Q: What does EAM (force field) give for AgCuAl2 in #187 (remark: doubtful: it relaxed to a cell whose proportions differ from the given one's by over 8%)?
A: The min. optical phonon freq. at Γ (imag. as negative) is 54.38 cm⁻¹.

Q: What does PBE give for GaAlAs2 in #160 (with the lattice vectors of GaAlP2)?
A: The min. optical phonon freq. at Γ (imag. as negative) is 49.54 cm⁻¹.